Compound  Symmetry  Method  net spin moment [μ_B/atom]
CeAgCl6  P21/c  r2SCAN+U  0.00